a substrate-free ZrO2 film 8 cation layers thick, cut parallel to the (112) plane of the tetragonal P42/nmc crystal (indexed in a 3.6 × 3.6 × 5.2 Å basis, double-sided NH3 adsorption, 3 per side per 37 Å² cell) was studied in r²SCAN+rVV10 (remark: not checked against measurements; it may have no barrier to the lower form; only metastable), where its in-plane surface stress τ in the direction of the 5.08 Å cell vector (positive in tension) equals -1.73 N/m, its surface stress σs perpendicular to the 5.08 Å cell vector (negative if compressive) equals 2.93 N/m and its shear surface stress along the 5.08 Å cell edge (absolute value) equals 0.11 N/m.